Simulation summary

- amorphous SiO₂ film surface with an areal OH density of 4.1/nm², reaction [CHO2]* + Ru(EtCp)2 → EtCp* + [CHO2]Ru(EtCp) (Ru(EtCp)2 = bis(ethylcyclopentadienyl)ruthenium) at a full inhibitor layer of HCOOH (bound by HCOOH + OH* → CHO2* + H2O; 4.1 per nm²), less one molecule per cell,, cell footprint 1.45 nm², gas pressure set to 10 Pa: transition-state theory on HSE06-D3(BJ)//r²SCAN+rVV10 (remark: not checked against measurements; from a constrained structure, not a true saddle; one patch of a glass that a learned potential made; the constraint may raise the top; the separated products may be too high; the slab has a lower form; with estimated vibrations) log10 of the net rate per site in s⁻¹ at 150 °C, ignoring competing reactions -38.8, log10 of the net rate per site in s⁻¹ at 250 °C, ignoring competing reactions -32.0, log10 of the net rate per site in s⁻¹ at 350 °C, ignoring competing reactions -27.4
- CuAu-ordered GaAlAs₂, Mg_{Al} center, ordered alloy: DD-RSH-CAM (remark: this method missed its lab check) most positive thermodynamically stable charge state 0.00 e, lowest stable net charge -1 e
- TiSi2 (Cmcm), jump of one host Si atom into a neighboring Si vacancy, 3.13 Å jump with fractional vector 0.5, -0.19, 0, from the 4c Si site whose nearest neighbor is Si at 2.38 Å to the 4c Si site whose nearest neighbor is Si at 2.51 Å: RPBE + a wind-force scattering model (remark: the same calculation in r2SCAN missed its lab check; the scattering model may not suit this case; its sign is often wrong in transition metals) electron-wind coefficient K = Z*_wind ρ for current along the jump (negative for a push along the electron flow) -113 uOhm cm
- O-deficient t-ZrO₂ (P42/nmc) with 3.12% of O sites vacant and uncompensated, Zr₃₂O₆₂ supercell in its lowest-energy orientation, clamped to the +2% biaxially strained (111) plane of the polar phase: r²SCAN+rVV10 (remark: not checked against measurements) pseudocubic lattice parameter, shortest axis 5.109 Å, pseudocubic lattice parameter b_pc, with a_pc ≤ b_pc ≤ c_pc 5.110 Å, long-axis lattice parameter of the pseudocubic cell 5.238 Å
- gas-phase reaction AlCpCl2 → AlCl2 + Cp: a collision-limit estimate on CCSD(T)//PBE0-D3(BJ) with Lindemann falloff (remark: not checked against measurements) log10 of an upper bound on the rate constant in s⁻¹ at 300 °C, in 100 Pa of N₂ -11.2
- hydroxylated anatase TiO₂(001), with 4.7 terminal OH per nm², after replacing 4.7 OH per nm² by Br, periodic surface cell, 1.28 nm² in area: r²SCAN+rVV10 (remark: from a provisional projection) mean ICOHP per Br–Ti bond, added Br with 1 Ti neighbours -4.18 eV, mean BO(Br–Ti) by ICOBI, added Br bonded to 1 Ti 1.03
- bare Ru(0001) versus amorphous Si2N2O with 1.7 NH2, 3.4 OH and 3.4 NH per nm², initial uptake of tricarbonyl(trimethylenemethane)ruthenium after the inhibitor (dimethylamino)trimethylsilane (100 Pa; a layer with a one-molecule gap in each cell wherever it stays), precursor partial pressure 10 Pa: transition-state theory on optB88-vdW//r²SCAN+rVV10 (no better than guessing on published processes) (remark: r2SCAN+rVV10 missed its lab check on sticking probabilities; first steps on ideal surfaces, not a film's selectivity; one patch of a glass that a learned potential made; the slab has a lower form; this approach missed its lab check on selectivity; uptake on Ru(0001) may be too high; uptake on Si2N2O may be too low) log10 of the ratio of the uptake rate on Ru(0001) to that on Si₂N₂O at 150 °C 17.0, log10 of the ratio of the uptake rate on Ru(0001) to that on Si₂N₂O at 250 °C 14.5, log10 of the ratio of the uptake rate on Ru(0001) to that on Si₂N₂O at 350 °C 12.8
- bare Mo(110), reaction Hhfac → hfac* + H* (by O-H scission; Hhfac = hexafluoroacetylacetone (enol)), 1.12 nm² cell: r²SCAN+rVV10 Bader atomic charge of the H atom taking part in the reaction, at the transition state 0.14 e